Calculated properties

1. HCOOH adsorbed on Rh(211) precovered with 1.7 (Cp) per nm², 1.78 nm² cell: rev-vdW-DF2 (remark: the search may have missed a lower arrangement of the layer) shortest interfacial O–Rh bond, adsorbate O to surface Rh 2.17 Å, longest intra-adsorbate O-C bond length 1.31 Å, C–H bond length in the adsorbate 1.10 Å, O–H bond length in the adsorbate 1.03 Å